DFT results

[r²SCAN+U] Cs2MnNb6Cl18 in R-3: distance between the nearest niobium and chlorine atoms = 2.45 angstrom, distance between the nearest manganese and chlorine atoms = 2.61 angstrom, distance between the nearest cesium and chlorine atoms = 3.57 angstrom